Computed values

We ran LDA on Cu2GeS3 (Imm2) and found that its density of states within about 0.4 eV of the Fermi level is 0.142 states/eV per atom.

When the point defect Nb_{Ta} in Ta2PdSe6 (C2/m) (substituted fraction x = 1/6) is calculated with revTPSS, the density of states within about 0.4 eV of the Fermi level is 0.198 states/eV per atom.

When Co5NiAl2 (Amm2) is calculated with WC, the density of states within about 0.4 eV of the Fermi level is 1.204 states/eV per atom, the spin polarisation near the Fermi level is -61.77 % and the largest spin moment on one atom is 1.268 μB.

We ran r2SCAN on Ti3Pt2PdZnIn2 (Amm2) and found that its density of states within about 0.4 eV of the Fermi level is 0.652 states/eV per atom.

When the point defect V_{Sc} (q = 0) in Y3Sc3IrTe2 (P31m) (simulation box of 27 atoms) is calculated with HSE06, the density of states within about 0.4 eV of the Fermi level is 0.610 states/eV per atom.

When the point defect Pb_{Bi} in YAuBi2 (P4/mmm) (substituted fraction x = 1/16) is calculated with optB88-vdW, the density of states within about 0.4 eV of the Fermi level is 0.480 states/eV per atom.

We ran PBEsol on a neutral Pt vacancy (6-fold site) in Sr3Pt7Au2 (C2/m) (36-atom cell) (remark: doubtful: it relaxed to a cell whose proportions differ from the given one's by over 8%) and found that its density of states within about 0.4 eV of the Fermi level is 0.490 states/eV per atom.

When the point defect Si_{In} in Hf3InN (Cmcm) (substituted fraction x = 1/6) is calculated with PBEsol, the density of states within about 0.4 eV of the Fermi level is 0.481 states/eV per atom.

We ran PBEsol on the point defect V_{Y} (q = 0) in YCoGe (P4/nmm) (simulation box of 24 atoms) and found that its density of states within about 0.4 eV of the Fermi level is 0.844 states/eV per atom.

We ran r2SCAN on Nb substituting for Hf in HfCrPt6 (P4/mmm) (1 in 4) and found that its density of states within about 0.4 eV of the Fermi level is 0.776 states/eV per atom, its spin polarisation near the Fermi level is 45.15 %, its net spin moment of the cell is 13.19 μB and its largest spin moment on one atom is 3.433 μB.

When NiZnAs (F-43m) is calculated with PBEsol, the density of states within about 0.4 eV of the Fermi level is 0.417 states/eV per atom.

We ran r2SCAN+rVV10+SOC on Ti4N (Cmmm) and found that its density of states within about 0.4 eV of the Fermi level is 0.742 states/eV per atom.

When P substituting for C (site 2 of 3) in Ta4TiC5 (R-3m) (1 in 20) is calculated with MVS, the density of states within about 0.4 eV of the Fermi level is 0.278 states/eV per atom.

When Zr3CuAl3Si2 (P31m) is calculated with r2SCAN+SOC, the density of states within about 0.4 eV of the Fermi level is 0.351 states/eV per atom.

When LiVO2 (I41/amd) is calculated with PBEsol, the density of states within about 0.4 eV of the Fermi level is 0.476 states/eV per atom and the largest spin moment on one atom is 1.174 μB.

We ran HSE06 on WTiSiGe3 (C2) and found that its density of states within about 0.4 eV of the Fermi level is 0.274 states/eV per atom.

We ran r2SCAN on the point defect F_{O} in La9Al3O2 (P-3m1) (substituted fraction x = 1/4) and found that its density of states within about 0.4 eV of the Fermi level is 0.889 states/eV per atom.

We ran mBEEF on the point defect O_{i} (q = 0) in Ru4Rh5 (I4/mmm) (simulation box of 27 atoms) and found that its density of states within about 0.4 eV of the Fermi level is 0.880 states/eV per atom.

We ran OFR2 on Bi substituting for Mo in A15 Mo3Al (Pm-3n) (8.33% Bi) and found that its density of states within about 0.4 eV of the Fermi level is 0.661 states/eV per atom.

We ran r2SCAN on L12 NbRu3 (Pm-3m) and found that its density of states within about 0.4 eV of the Fermi level is 1.059 states/eV per atom.

When Sr2AgZn (P4/mmm) is calculated with r2SCAN, the density of states within about 0.4 eV of the Fermi level is 0.719 states/eV per atom.

When C substituting for N (site 2 of 4) in HfZr7N8 (P-6m2) (12.5% C) is calculated with PBEsol, the density of states within about 0.4 eV of the Fermi level is 0.262 states/eV per atom.

When La2AgCu3As4 (P-4m2) is calculated with r2SCAN, the density of states within about 0.4 eV of the Fermi level is 0.186 states/eV per atom.

When Fe3Si (Fm-3m) is calculated with r2SCAN-L, the density of states within about 0.4 eV of the Fermi level is 0.817 states/eV per atom, the spin polarisation near the Fermi level is -14.03 % and the largest spin moment on one atom is 2.529 μB. Experiment gives it an ordered moment of 2.15 μB (Cu2MnAl type, for Fe, Fe II site).

When the point defect Bi_{Sb} in Cu5Sb (C2/m) (substituted fraction x = 1/6) is calculated with BEEF-vdW, the density of states within about 0.4 eV of the Fermi level is 0.275 states/eV per atom.

We ran r2SCAN on the point defect O_{F} (2-fold site) in AgBF5 (P4/n) (2.5% O doping) and found that its density of states within about 0.4 eV of the Fermi level is 0.194 states/eV per atom.

When the point defect As_{N} in Zr2N (I41/amd) (substituted fraction x = 1/10) is calculated with r2SCAN+D3(BJ)-ATM, the density of states within about 0.4 eV of the Fermi level is 0.439 states/eV per atom.

When the point defect V_{Ta} (q = 0) in Ta2Nb3Ru5 (P2/m) (simulation box of 30 atoms) is calculated with r2SCAN+SOC, the density of states within about 0.4 eV of the Fermi level is 0.657 states/eV per atom.

When Ti4TaN4 (I4/m) is calculated with PBEsol, the density of states within about 0.4 eV of the Fermi level is 0.426 states/eV per atom.

We ran MGGAC on S substituting for N (4-fold site) in Nb4N5 (I4/m) (1 in 20) and found that its density of states within about 0.4 eV of the Fermi level is 0.307 states/eV per atom.

When MnAl (Pm-3m) is calculated with OFR2, the density of states within about 0.4 eV of the Fermi level is 0.732 states/eV per atom, the spin polarisation near the Fermi level is -21.57 % and the largest spin moment on one atom is 2.952 μB. When MnAl (τ, P4/mmm) is measured, the ordered moment is 1.94 μB (for Mn).

We ran HSE06 on YIn7P8 (P4/mmm) (far pair) and found that its density of states within about 0.4 eV of the Fermi level is 0.389 states/eV per atom.